Compound	Symmetry	System	Theory	Remark	Result
ZnO	P6_3mc, #186	interstitially incorporated hydrogen at the (10-10)-plane IDB* between inversion domains, in the q = +1 charge state	DFT (r2SCAN)	not checked against measurements	segregation energy (on the lowest site in the fault, negative if bound) -0.365 eV
Ru	P6_3/mmc, #194	interstitial oxygen atom at an I₂-type stacking fault on (0001)	PBEsol on r2SCAN geometries	not checked against measurements	segregation energy (on the lowest site in the fault, negative if bound) -1.094 eV
GaN	P63mc	interstitial H at the I2 stacking fault on (0001), charge +1	DFT (r2SCAN)	not checked against measurements	segregation energy (on the lowest site in the fault, negative if bound, from the side of the polar fault on which the guest's energy is lower) 0.007 eV; segregation energy (on the lowest site near the fault, negative if bound, from the side of the polar fault on which the guest's energy is lower) -0.020 eV
AlN	P63mc	Mg on Al's site at the prismatic stacking fault on (11-20), with a shift of 1/2[1-101], charge -1	DFT (r2SCAN)	not checked against measurements	segregation energy (on the site nearest the fault plane, negative if bound) -0.252 eV